DFT results

Q: What does HSE06 give for Ag substituting for Rh (next to 10 Ir and 2 Rh) in Ir5Rh3 in Cmmm (1 in 12) (remark: doubtful: it includes the strain energy of another functional's geometry)?
A: The substitution energy is 1.9 eV.